Computed values

When the (11-20) surface of MgGeN2 (space group R3m) (8.0 Å film) is calculated with LDA, the electron affinity is 4.54 eV.